Simulation summary

LAK on r²SCAN geometries run on amorphous In-Ga-Zn oxide (In:Ga:Zn = 1:4:1), H atom (nearest O at 0.966 and 2.48 Å; its O has Ga at 1.94 Å (which has 6 O), In at 2.28 Å (6 O)) at an O vacancy with one H 3.0 Å away (charge 0; as a hydroxyl; the missing O was bonded to 1 In and 2 Ga; the metals nearest to the vacant site are Ga at 1.4 Å, In at 1.7 Å, Ga at 1.7 Å, Ga at 3.3 Å and Ga at 3.4 Å) (remark: a learned potential made the glass; it may ionize in a larger cell) finished: atomic s spin population ρs in the PAW sphere = 0.000 electrons
DFT-r2SCAN run on Ga-Zn-O in the amorphous phase (Ga:Zn at. ratio 1:2), O atom (neighbours Ga at 1.88 Å (which has 4 O), Zn at 2.01 Å (3 O), Zn at 2.06 Å (4 O), Zn at 2.10 Å (4 O); 2.31 Å from the defect) at an O vacancy holding one H (charge 0; as H on metal; the missing O was bonded to 2 Ga and 1 Zn; nearest metals Zn at 1.6 Å, Ga at 2.0 Å, Ga at 2.6 Å, Ga at 3.2 Å and Zn at 3.2 Å) (remark: a learned potential made the glass; it may ionize in a larger cell; this form is never the stable one in HSE06) finished: atomic s spin population ρs in the PAW sphere = 0.008 electrons, p-electron spin moment of the atom within its PAW sphere = 0.065 electrons